DFT-HSE06 gives a (010)-oriented surface of AsS5Sc6 (C2/m, no. 12) (5.5 Å slab) a work function Φ of 2.63 eV.

DFT-HSE06 predicts that the Mo_V defect (next to 4 Al and 8 V) in Al3V5 (C2/m, no. 12) (substitution level 1/20) has a substitutional energy of 0.24 eV.

optB88-vdW predicts that Cl6LiRbTe (P312, no. 149) (remark: doubtful: it includes the strain energy of another functional's geometry) has a formation enthalpy of -1.38 eV atom⁻¹.

DFT-HSE06 gives La4PPdSSe (P2/m, no. 10) a formation enthalpy of -1.79 eV atom⁻¹.

DFT-PBEsol predicts that Ge2O12SiZn6 (P1, no. 1) has an average high-frequency dielectric constant of 3.489 and a zero-frequency electronic refractive index (directional average) of 1.868.

MACE-MPA-0 (machine-learned potential) predicts that CuRh5 (C2/m, no. 12) has a bulk modulus K of 248 GPa.

DFT-r2SCAN predicts that As substituting for Ge (site 1 of 13) in SnGe13C2 (Cm) (1 in 39) has a unit cell dimension a of 6.735 angstrom, a lattice constant b of 3.891 angstrom, a c-axis lattice parameter of 25.71 angstrom, a doped-site bond distance d_avg, averaged over the 4 nearest neighbours of 2.475 angstrom and a ΔV_atom/V_atom of 0.589 %.

DFT-r2SCAN gives O4SrTe (P2/c, no. 13) an orientationally averaged effective hole mass (harmonic average) of 2.565 m₀.

r2SCAN+SOC gives a (100)-oriented surface of AuInPd4 (C2/m, no. 12) (16.8 Å slab) a computed VBM–CBM gap of 0.00 eV.

DFT-r2SCAN gives the Se_Te defect in BiLa2Te (R-3m, no. 166) (substitution level 1/7) a substitutional energy of -0.56 eV.

HSE12s gives a (100)-oriented surface of GaI2 (C2, no. 5) (20.6 Å slab) an E_vac − E_VBM of 7.01 eV.

DFT-PBEsol predicts that the Mn_Si defect (site 2 of 3) in ordered Ge0.625Si0.375 (Pm, no. 6) (substitution level 1/24) (remark: doubtful: the moment doesn't fit the electron count, so bands are partly filled on this k-mesh) has a computed energy gap between occupied and unoccupied states of 0.000 eV.

DFT-r2SCAN gives the (010) surface of NaHgSe (C2/m) (13.4 Å film) an electron affinity (EA) of 3.21 eV.

DFT-r2SCAN gives the neutral v_N defect in Hf4N4Zr (I4/m, no. 87) (36-site supercell) a mean outward relaxation of the nearest neighbours around the defect of 0.027 angstrom and a maximum atomic displacement in the host lattice of 0.093 angstrom.

DFT-HSE06 predicts that the Pb_Cr defect in β-AsCrO4 (substitution level 1/8) (remark: doubtful) has a computed largest energy gap near the Fermi level of 1.267 eV.

PET-MAD-S 1.6 (machine-learned potential) predicts that P substituting for Te (site 3 of 3) in Nb2W2Se5Te3 (P1) (1 in 6) (remark: doubtful: it includes the strain energy of another functional's geometry) has a substitutional energy of 0.16 eV.